1. Ti<sub>4</sub>AgSi<sub>4</sub> in C2/m: r²SCAN real part ε<sub>1</sub> of the complex permittivity for 633 nm light 2.1, dielectric loss factor ε″ at 633 nm wavelength 19
2. AuAgBaF6 in C2: r²SCAN hole effective mass along the b axis 0.88 mₑ, effective hole mass along a direction tilted 14° from the normal to the a–b plane 4.6 mₑ, hole band mass in a direction inclined at 14° to [100] 5.4 mₑ
3. elpasolite Cs<sub>2</sub>NaCeBr<sub>6</sub>: r2SCAN+U average Cs Bader charge 0.89 e, average Na Bader charge 0.87 e, average Ce Bader charge 1.98 e, average Br Bader charge -0.77 e
4. Ir3Te2Se4 in C2/m: r²SCAN enthalpy of formation -0.37 eV/atom
5. Hf<sub>5</sub>Zr<sub>2</sub>N<sub>2</sub> in C2/m: r²SCAN elastic constant C<sub>11</sub> 213 GPa, elastic constant C<sub>12</sub> 119 GPa, elastic constant C<sub>13</sub> 91.8 GPa, elastic constant C<sub>22</sub> 237 GPa, elastic constant C<sub>23</sub> 109 GPa, elastic constant C<sub>33</sub> 202 GPa
6. TiMn4Pd15 in P4/mmm: r²SCAN V/N 14.8 Å^3/atom
7. YPt<sub>2</sub>Al<sub>3</sub> in C2/m: r²SCAN lightness (L*) 80, a* 3, color parameter b* 17, C* value in CIELAB color space 17
8. Y<sub>2</sub>Pt<sub>2</sub>S<sub>7</sub> in Fd-3m: r²SCAN hydrostatic pressure coefficient of the energy gap 7.0 meV/GPa, theoretical slope of E<sub>g</sub> versus the natural logarithm of volume -0.76 eV, theoretical dE_g^dir/d ln V -0.52 eV, bulk modulus B 109 GPa
9. Zr3ZnGa3 in C2/m: r²SCAN absorption cross section per unit volume of a small sphere in water from 400 to 700 nm 15 μm²/μm³, absorption cross section per unit volume of a small sphere in water from 700 to 1350 nm 6.2 μm²/μm³
10. TlTaWO6 in Ima2: r²SCAN V<sub>zz</sub>(Tl) 9.16 ×10²¹ V/m², EFG asymmetry parameter η at the Tl site 0.13, V<sub>zz</sub>(Ta) -10.9 ×10²¹ V/m², EFG asymmetry parameter η at the Ta site 0.58, size of the Ta NMR quadrupolar coupling C<sub>Q</sub> 832 MHz, highest ν<sub>NQR</sub>(Ta) 172 MHz
11. Ag2Au5Zn5 in C2/m: r²SCAN Au–Zn nearest-neighbor distance 2.61 Å, Ag–Zn nearest-neighbor distance 2.73 Å
12. C7H4AgBrO3 in P21/c, no. 14: r2SCAN+rVV10 electron effective mass 4.70 mₑ